Formula; Symmetry; Functional; Average volume per atom [Å3/atom]
MnGeS3; P21/m; r2SCAN+rVV10; 19.6
FeLi₂F₄; Fdd2, #43; r2SCAN+U; 10.8
Ni₃Sc₇P₃S₅; R3m, #160; r2SCAN; 16.9
ZnBe3P2N6; P1; r2SCAN; 8.4